{"compound": "gas-phase reaction cyclo[C(CH(CH3)2)CH2CH2C(CH3)CHCH] → cyclo[C(C(CH3)2)CH2CHC(CH3)CHCH] + H2", "method": "PBE0-D3(BJ)", "remark": "the same calculation in ωB97M-V missed its lab check on main-group barriers", "activation enthalpy at 298 K (one step) [kJ/mol]": 422.5, "activation entropy at 298 K and 1 bar (one step) [J/(mol K)]": -1}
{"compound": "4H-SiC", "space_group": "P6₃mc, hexagonal", "system": "Si-site Mo (Mo_Si), 4H polytype, quasi-cubic (k) Si site, charge +2", "method": "DFT (PBEsol)", "remark": "from a small supercell, whose images affect the defect strongly", "distance from Mo to C (the 4 nearest C) [Å]": 1.95, "stretching force constant between Mo and C (the 4 nearest C) [eV/Å²]": 16.0}
{"compound": "elementary step CH₃O* + * → CH₃* + O* on C54-TiSi₂(111) with Si termination", "method": "rev-vdW-DF2", "remark": "not checked against measurements", "reaction energy (each species adsorbed separately) [eV]": -0.94}
{"compound": "aqueous-phase deprotonation step [CoCl₃(H₂O)₃] → [CoCl₃(OH)(H₂O)₂]⁻ + H⁺", "method": "ωB97M-V/SMD//B3LYP-D4 with no outer waters and a literature proton hydration energy", "remark": "this method missed its lab check; the method's mean absolute error on like measurements is 4.1 log units; a closed shell was kept, though an open one is lower", "pKa at 25 °C": 5.7, "standard Gibbs energy of reaction at 25 °C [kJ/mol]": 32.3}
{"compound": "clean (1̄11)-oriented monoclinic HfO₂ surface", "system": "F atom (in F3Si; bonded to Si, and to Hf of the surface) of reacted SiF4 (split into F3Si (on Hf and O) and F (on Hf)), coverage 0.76 per nm²", "method": "r²SCAN+rVV10", "remark": "other products may be lower", "bond length F-Si [Å]": 1.61, "bond length F-Hf (to the surface) [Å]": 2.43, "height above the adsorbate-free surface's top heavy atom [Å]": 1.0}
{"compound": "amorphous TiO2 with 4.1 OH per nm²", "system": "reaction Ru(tmm)(CO)3 → Ru(tmm)(CO)2* + CO (Ru(tmm)(CO)3 = tricarbonyl(trimethylenemethane)ruthenium) at a full inhibitor layer of acetic acid (bound by AcOH + OH* → C2H3O2* + H2O; 4.1 per nm²), 1.46 nm² cell", "method": "ωB97M-V//r²SCAN+rVV10", "remark": "not checked against measurements; one patch of a glass that a learned potential made", "reaction energy (from the separated reactants to the adsorbed products) [eV]": 0.49, "reaction energy (from the separated reactants to the separated products) [eV]": 0.65}
{"compound": "(2×1)-reconstructed silicon (100) surface with one chlorine atom bonded to each dimer atom", "system": "one impact of a neutral 35 eV Ar atom, incident along the normal, aimed at a point 0.1 Å from the highest atom, which is Cl, on a line that passes 0.10 Å from Cl 1.9 Å above the top and 0.67 Å from Si at the top, slab at 0 K", "method": "r²SCAN molecular dynamics", "remark": "not checked against measurements; one trajectory, not a mean", "number of the slab's bonds left broken (between the atoms that remain, after relaxing)": 8, "number of new bonds in the slab (between the atoms that remain, after relaxing)": 13}
{"compound": "hydroxylated α-cristobalite SiO₂(101) with 4.9 single silanols per nm²", "system": "reaction O-SiMe2(NMe2)* + O3 → O-SiMe2(NMeCH2-OOOH)* (oxidant's insertion; following O-H* + SiMe2(NMe2)2 → O-SiMe2(NMe2)* + HNMe2; the grafted Si is bonded to one O of the surface), 1.63 nm² cell", "method": "transition-state theory on r²SCAN+rVV10", "remark": "not checked against measurements; a lower path may exist; one determinant describes ozone poorly", "log10 of the rate of crossing the barrier in s⁻¹ (from the gas at 1 Torr, per free site, 300 °C)": 4.7, "log10 of the rate of crossing the barrier in s⁻¹ (from the gas at 1 Torr, per free site, 400 °C)": 4.3}
{"compound": "wurtzite AlN", "space_group": "P63mc", "system": "interstitial Ca, in the lowest form on its migration path", "method": "DFT (PBEsol)", "remark": "not checked against measurements", "lowest principal value of the elastic dipole (positive if it expands the crystal) (charge +2, Fermi level at the valence band top) [eV]": 15.1, "middle principal value of the elastic dipole (positive if it expands the crystal) (charge +2, Fermi level at the valence band top) [eV]": 16.6, "highest principal value of the elastic dipole (positive if it expands the crystal) (charge +2, Fermi level at the valence band top) [eV]": 38.5}
{"compound": "monoclinic ZrO2", "space_group": "P21/c", "system": "C on O's site next to a vacancy of O, charge -1, spin 1/2, on the O site with 4 Zr at a mean 2.21 Å and the O site with 3 Zr at a mean 2.09 Å, about C1 symmetry, nucleus: O with 3 Zr at 2.04 to 2.16 Å, 3.79 Å from the atom with the most spin", "method": "PBEsol on HSE06 geometries", "isotropic ¹⁷O hyperfine coupling a [MHz]": -5.06, "axial ¹⁷O hyperfine coupling b (A∥ = a + 2b) [MHz]": -1.45, "quadrupole coupling eQVzz/h of ¹⁷O [MHz]": 0.69, "net spin on the atom (in its Voronoi cell) [electrons]": 0.031}
{"compound": "isolated system of one neutral scandium atom and one neutral niobium atom", "system": "lowest electronic state found, classical scattering by the repulsive part of the potential, Sc striking Nb at rest, by laboratory energy", "method": "scalar-relativistic r²SCAN", "remark": "not checked against measurements", "nuclear stopping cross section (at 148 eV) [eV Å²]": 254, "nuclear stopping cross section (at 445 eV) [eV Å²]": 476, "nuclear stopping cross section (at 1484 eV) [eV Å²]": 853, "nuclear stopping cross section (at 4452 eV) [eV Å²]": 1260}
{"compound": "interstitial H atom near the interface of Al₀.₂₅Ga₀.₇₅N strained in-plane to GaN(0001)", "system": "0.1 Å into the Al0.25Ga0.75N from interface 2, the N face, (000-1), of GaN against Al0.25Ga0.75N, bonded to 1 Ga + 1 N at charge +1, bonded to 1 Al + 2 Ga at charge -1", "method": "r2SCAN meta-GGA", "remark": "one site in one model; the same calculation in HSE06 missed its lab check", "transition level above valence band of GaN (+1/-1) [eV]": 2.17}